Calculated properties

r2SCAN meta-GGA gives S at the N position in β-silicon nitride [P63/m, hexagonal] (nitrogen site having 3 silicon neighbours, mean distance 1.74 Å, excess of spin-up over spin-down worth 1 μB at charge -2 and 0 μB at charge -3, charge -3 relaxed to a metastable form) (remark: it has rearranged away from the named sites; one charge is never the lowest (negative U); such values missed their lab check) a reorganization energy in charge state -2, from the optimized geometry of charge state -3 of 1.03 eV, a Huang-Rhys parameter for charge state -2, from the relaxed geometry of charge state -3 of 30, an effective harmonic phonon energy of the q = -2 potential energy curve in the -2/-3 configuration coordinate diagram of 29 meV, a reorganization energy in charge state -3, from the optimized geometry of charge state -2 of 1.00 eV, a Huang-Rhys parameter for charge state -3, from the relaxed geometry of charge state -2 of 22 and an effective harmonic phonon energy of the q = -3 potential energy curve in the -2/-3 configuration coordinate diagram of 39 meV. r2SCAN meta-GGA predicts that Re at the Hf position in monoclinic hafnium oxide (spin-polarized, total moment 3 μB at charge state 0 and 2 μB at charge state -1) (remark: such values missed their lab check) has a reorganization energy in charge state 0, from the optimized geometry of charge state -1 of 0.78 eV, a Huang-Rhys parameter for charge state 0, from the relaxed geometry of charge state -1 of 15, an effective harmonic phonon energy of the q = 0 potential energy curve in the 0/-1 configuration coordinate diagram of 42 meV, a reorganization energy in charge state -1, from the optimized geometry of charge state 0 of 0.70 eV, a Huang-Rhys parameter for charge state -1, from the relaxed geometry of charge state 0 of 14 and an effective harmonic phonon energy of the q = -1 potential energy curve in the 0/-1 configuration coordinate diagram of 39 meV. HSE06 hybrid DFT predicts that a silicon–oxygen divacancy in low quartz (silica) (spin magnetic moments of 0 and 1 μB in charge states +2 and +1, respectively, metastable in charge state +1) (remark: one charge is never the lowest (negative U); an unsure charge correction; such values missed their lab check) has a reorganization energy in charge state +2, from the optimized geometry of charge state +1 of 2.00 eV, a Huang-Rhys parameter for charge state +2, from the relaxed geometry of charge state +1 of 53, an effective harmonic phonon energy of the q = +2 potential energy curve in the +2/+1 configuration coordinate diagram of 33 meV, a reorganization energy in charge state +1, from the optimized geometry of charge state +2 of 2.72 eV, a Huang-Rhys parameter for charge state +1, from the relaxed geometry of charge state +2 of 52 and an effective harmonic phonon energy of the q = +1 potential energy curve in the +2/+1 configuration coordinate diagram of 48 meV. HISS gives interstitial Si in zinc-blende GeSi (atomically ordered alloy, net magnetization 0 μB/cell (q = +2), 1 μB/cell (q = +1)) (remark: it has rearranged away from the named sites; one charge is never the lowest (negative U); such values missed their lab check) a reorganization energy in charge state +2, from the optimized geometry of charge state +1 of 1.00 eV and a reorganization energy in charge state +1, from the optimized geometry of charge state +2 of 0.10 eV. r2SCAN meta-GGA predicts that C at the N position in wurtzite aluminum nitride [P63mc, hexagonal] (spin magnetic moments of 0 and 1 μB in charge states +5 and +4, respectively, metastable in charge state +4) (remark: it has rearranged away from the named sites; an unsure charge correction; one charge would lose its carrier to a band; such values missed their lab check) has a reorganization energy in charge state +5, from the optimized geometry of charge state +4 of 0.88 eV, a Huang-Rhys parameter for charge state +5, from the relaxed geometry of charge state +4 of 21, an effective harmonic phonon energy of the q = +5 potential energy curve in the +5/+4 configuration coordinate diagram of 35 meV, a reorganization energy in charge state +4, from the optimized geometry of charge state +5 of 1.03 eV, a Huang-Rhys parameter for charge state +4, from the relaxed geometry of charge state +5 of 21 and an effective harmonic phonon energy of the q = +4 potential energy curve in the +5/+4 configuration coordinate diagram of 43 meV. HISS gives Li at the Ga position in wurtzite gallium nitride (spin-polarized, total moment 2 μB at charge state 0 and 1 μB at charge state -1) (remark: such values missed their lab check) a reorganization energy in charge state 0, from the optimized geometry of charge state -1 of 0.75 eV, a Huang-Rhys parameter for charge state 0, from the relaxed geometry of charge state -1 of 18, an effective harmonic phonon energy of the q = 0 potential energy curve in the 0/-1 configuration coordinate diagram of 37 meV, a reorganization energy in charge state -1, from the optimized geometry of charge state 0 of 0.87 eV, a Huang-Rhys parameter for charge state -1, from the relaxed geometry of charge state 0 of 18 and an effective harmonic phonon energy of the q = -1 potential energy curve in the 0/-1 configuration coordinate diagram of 43 meV. DD-r²SCAN gives a Ga-site vacancy in InGaZnO4 (IGZO) [P2/m, monoclinic] (ordered cations, spin moment of 0 μB in the -1 charge state and 1 μB in the -2 charge state, with the -1 state in a metastable geometry) (remark: one charge is never the lowest (negative U); the same atoms are lower as another defect; a lower electronic state was found; such values missed their lab check) a reorganization energy in charge state -1, from the optimized geometry of charge state -2 of 0.78 eV, a Huang-Rhys parameter for charge state -1, from the relaxed geometry of charge state -2 of 25, an effective harmonic phonon energy of the q = -1 potential energy curve in the -1/-2 configuration coordinate diagram of 24 meV, a reorganization energy in charge state -2, from the optimized geometry of charge state -1 of 0.86 eV, a Huang-Rhys parameter for charge state -2, from the relaxed geometry of charge state -1 of 25 and an effective harmonic phonon energy of the q = -2 potential energy curve in the -1/-2 configuration coordinate diagram of 28 meV. HISS gives F at the C position in 4H-silicon carbide (at the k site of C, total magnetic moment 0 μ_B for q = +1 and 1 μ_B for q = 0) (remark: from an extrapolated curve; such values missed their lab check) a reorganization energy in charge state 0, from the optimized geometry of charge state +1 of 0.56 eV and a Huang-Rhys parameter for charge state 0, from the relaxed geometry of charge state +1 of 13. HISS predicts that an O-site vacancy in hexagonal lanthanum oxide [P-3m1, trigonal] (oxygen site having 4 lanthanum neighbours, mean distance 2.39 Å, excess of spin-up over spin-down worth 1 μB at charge -1 and 2 μB at charge -2, charge -1 relaxed to a metastable form) (remark: one charge is never the lowest (negative U); the spin is unsure; such values missed their lab check) has a reorganization energy in charge state -1, from the optimized geometry of charge state -2 of 0.82 eV, a Huang-Rhys parameter for charge state -1, from the relaxed geometry of charge state -2 of 25, an effective harmonic phonon energy of the q = -1 potential energy curve in the -1/-2 configuration coordinate diagram of 26 meV, a reorganization energy in charge state -2, from the optimized geometry of charge state -1 of 0.77 eV, a Huang-Rhys parameter for charge state -2, from the relaxed geometry of charge state -1 of 24 and an effective harmonic phonon energy of the q = -2 potential energy curve in the -1/-2 configuration coordinate diagram of 23 meV. HSE06 hybrid DFT gives K at the Si position in GeSi3 [P-4m2, tetragonal] (ordered alloy, Wyckoff 2g, site coordination 2 Si + 2 Ge, d_avg = 2.38 Å) (remark: may be too deep; unreliable, as a larger cell changes the relaxation energy greatly; this method missed its lab check on levels) a Franck-Condon shift d_FC for capture of an electron by a center of charge +1 of 0.16 eV and an average phonon energy for electron capture in charge state +1 of 26 meV. HSE06 hybrid DFT predicts that an As-site vacancy in zinc-blende gallium arsenide [F-43m, cubic] (spin-polarized, total moment 0 μB at charge state +1 and 1 μB at charge state 0) (remark: one charge is never the lowest (negative U); such values missed their lab check) has a reorganization energy in charge state +1, from the optimized geometry of charge state 0 of 0.39 eV, a Huang-Rhys parameter for charge state +1, from the relaxed geometry of charge state 0 of 33, an effective harmonic phonon energy of the q = +1 potential energy curve in the +1/0 configuration coordinate diagram of 11 meV, a reorganization energy in charge state 0, from the optimized geometry of charge state +1 of 0.47 eV, a Huang-Rhys parameter for charge state 0, from the relaxed geometry of charge state +1 of 38 and an effective harmonic phonon energy of the q = 0 potential energy curve in the +1/0 configuration coordinate diagram of 12 meV. HISS gives interstitial C in alpha-Al2O3 [R-3c] (net spin 1 μB at charge +1 and 0 μB at charge 0, in a metastable form at charge +1) (remark: one charge is never the lowest (negative U); such values missed their lab check) a reorganization energy in charge state +1, from the optimized geometry of charge state 0 of 1.56 eV, a Huang-Rhys parameter for charge state +1, from the relaxed geometry of charge state 0 of 19, an effective harmonic phonon energy of the q = +1 potential energy curve in the +1/0 configuration coordinate diagram of 75 meV, a reorganization energy in charge state 0, from the optimized geometry of charge state +1 of 1.61 eV, a Huang-Rhys parameter for charge state 0, from the relaxed geometry of charge state +1 of 20 and an effective harmonic phonon energy of the q = 0 potential energy curve in the +1/0 configuration coordinate diagram of 75 meV. DD-r²SCAN predicts that a H interstitial paired with a substitutional Sb dopant in diamond cubic silicon (spin-polarized, total moment 0 μB at charge state +2 and 1 μB at charge state +1) (remark: one charge is never the lowest (negative U); the pair isn't bound at some charges; such values missed their lab check) has a reorganization energy in charge state +2, from the optimized geometry of charge state +1 of 0.06 eV, a Huang-Rhys parameter for charge state +2, from the relaxed geometry of charge state +1 of 2.3, an effective harmonic phonon energy of the q = +2 potential energy curve in the +2/+1 configuration coordinate diagram of 27 meV, a reorganization energy in charge state +1, from the optimized geometry of charge state +2 of 0.06 eV, a Huang-Rhys parameter for charge state +1, from the relaxed geometry of charge state +2 of 2.2 and an effective harmonic phonon energy of the q = +1 potential energy curve in the +2/+1 configuration coordinate diagram of 29 meV. DD-r²SCAN gives an oxygen divacancy in cubic indium oxide (spin magnetic moments of 1 and 0 μB in charge states +3 and +2, respectively, metastable in charge state +3) (remark: one charge is never the lowest (negative U); the pair isn't bound at some charges; such values missed their lab check) a reorganization energy in charge state +3, from the optimized geometry of charge state +2 of 0.76 eV, a Huang-Rhys parameter for charge state +3, from the relaxed geometry of charge state +2 of 28, an effective harmonic phonon energy of the q = +3 potential energy curve in the +3/+2 configuration coordinate diagram of 22 meV, a reorganization energy in charge state +2, from the optimized geometry of charge state +3 of 0.67 eV, a Huang-Rhys parameter for charge state +2, from the relaxed geometry of charge state +3 of 25 and an effective harmonic phonon energy of the q = +2 potential energy curve in the +3/+2 configuration coordinate diagram of 21 meV. r2SCAN meta-GGA predicts that the Ge–vacancy pair in C (carbon) [Fd-3m, cubic] (spin-polarized, total moment 1 μB at charge state +1 and 2 μB at charge state 0) (remark: such values missed their lab check) has a reorganization energy in charge state +1, from the optimized geometry of charge state 0 of 0.03 eV, a Huang-Rhys parameter for charge state +1, from the relaxed geometry of charge state 0 of 0.24, an effective harmonic phonon energy of the q = +1 potential energy curve in the +1/0 configuration coordinate diagram of 126 meV, a reorganization energy in charge state 0, from the optimized geometry of charge state +1 of 0.03 eV, a Huang-Rhys parameter for charge state 0, from the relaxed geometry of charge state +1 of 0.25 and an effective harmonic phonon energy of the q = 0 potential energy curve in the +1/0 configuration coordinate diagram of 130 meV. r2SCAN meta-GGA gives a vacancy of O in Si2N2O [Cmc21] (net spin 0 μB at charge +2 and 1 μB at charge +1) (remark: one charge is never the lowest (negative U); such values missed their lab check) a reorganization energy in charge state +2, from the optimized geometry of charge state +1 of 1.69 eV, a Huang-Rhys parameter for charge state +2, from the relaxed geometry of charge state +1 of 55, an effective harmonic phonon energy of the q = +2 potential energy curve in the +2/+1 configuration coordinate diagram of 27 meV, a reorganization energy in charge state +1, from the optimized geometry of charge state +2 of 2.23 eV, a Huang-Rhys parameter for charge state +1, from the relaxed geometry of charge state +2 of 62 and an effective harmonic phonon energy of the q = +1 potential energy curve in the +2/+1 configuration coordinate diagram of 33 meV. r2SCAN meta-GGA gives Sn on Ge's site next to interstitial H in diamond-cubic Ge [Fd-3m] (net spin 1 μB at charge 0 and 0 μB at charge -1) (remark: one charge is never the lowest (negative U); such values missed their lab check) a reorganization energy in charge state 0, from the optimized geometry of charge state -1 of 0.07 eV, a Huang-Rhys parameter for charge state 0, from the relaxed geometry of charge state -1 of 5.8, an effective harmonic phonon energy of the q = 0 potential energy curve in the 0/-1 configuration coordinate diagram of 12 meV, a reorganization energy in charge state -1, from the optimized geometry of charge state 0 of 0.08 eV, a Huang-Rhys parameter for charge state -1, from the relaxed geometry of charge state 0 of 6.6 and an effective harmonic phonon energy of the q = -1 potential energy curve in the 0/-1 configuration coordinate diagram of 13 meV.